Calculations on FeB-type hafnium monosilicide with PBE yield a mean density of states in a window of roughly ±0.4 eV centred on E_F of 0.285 states/eV per atom. Calculations on Pb2CGe [Cm] (-2% (100) biaxial strain) with r2SCAN (remark: doubtful) yield a mean density of states in a window of roughly ±0.4 eV centred on E_F of 0.299 states/eV per atom. With PBEsol, we obtain for TaNSe [P21/c] (under uniaxial strain of -1.6% in the [010] direction) a mean density of states in a window of roughly ±0.4 eV centred on E_F of 0.153 states/eV per atom, an energy difference ΔE with respect to the unstrained lattice of 2.313 meV per atom and a longitudinal stress in uniaxial tension (+) or compression (−) of -3.309 GPa. With PBEsol, we obtain for Ge2C [P3m1] a mean density of states in a window of roughly ±0.4 eV centred on E_F of 0.153 states/eV per atom. With r2SCAN, we obtain for Nb4RbO5F [P4/mmm] (fixed KNb4O5F cell) a mean density of states in a window of roughly ±0.4 eV centred on E_F of 0.202 states/eV per atom. Calculations on sodium lithium selenide (Na5LiSe6) [P-62m] (under uniaxial strain of -1.6% in the [001] direction) with LDA yield a mean density of states in a window of roughly ±0.4 eV centred on E_F of 0.317 states/eV per atom. With PBE, we obtain for palladium arsenide (Pd2As) [Cmc21] (-0.75% (001) biaxial strain) a mean density of states in a window of roughly ±0.4 eV centred on E_F of 0.384 states/eV per atom, an energy difference ΔE with respect to the unstrained lattice of 0.723 meV per atom and a mean in-plane stress σ_∥ (positive = tensile) of -1.007 GPa. Calculations on Mg2Pd intermetallic [P6222] with r2SCAN yield a mean density of states in a window of roughly ±0.4 eV centred on E_F of 0.344 states/eV per atom.